Task: estimate the DFT (r2SCAN) result for Th2FeSi3 [P6/mmm].
Answer: calculated band gap 0.00 eV

Q: What does r2SCAN+rVV10 give for CsSb2I7 [Fmm2]?
A: The calculated band gap is 0.86 eV.

Q: What does G0W0 with spin-orbit coupling give for NaLi2Sb [Fm-3m]?
A: The calculated band gap is 1.61 eV.

Task: estimate the hybrid DFT (HSE06) result for SrCdSn2O6 [R3].
Answer: calculated band gap 3.33 eV